pyrite-type osmium ditelluride; r²SCAN; density ρ: 11.07 g/cm3; E_hull (compound itself excluded from the hull): 15 meV per atom; cohesive energy: 4.35 eV per atom; DOS at the Fermi level: 0.02 per eV per atom